{"formula": "cubic BiTiO₃", "sg": "No. 221", "case": "external pressure of 8 GPa", "xc": "DFT-PBE", "V/N [A^3/atom]": 12}
{"formula": "tetragonal Al₂PSb", "sg": "No. 115", "xc": "SevenNet-0 (machine-learned potential)", "V/N [A^3/atom]": 25}